At the r2SCAN+rVV10 level, monoclinic Cr$_3$Nb$_5$Se$_{20}$ (Pm) shows a formation energy of -0.8 eV per atom.